Calculated properties

ordered Ga0.125Al0.875N (Cm, No. 8), B replacing Ga, an ordered alloy by r²SCAN → nearest-neighbour B–N distance, charge state +1 1.63 Å, off-center displacement of B (charge state +1) 0.09 Å, nearest-neighbour B–N distance, charge state 0 1.66 Å, off-center displacement of B (charge state 0) 0.01 Å